Calculated properties

We ran SOGGA11 on tetragonal Sc2InGa2N5 in I4mm and found that its calculated electronic band gap is 0.57 eV.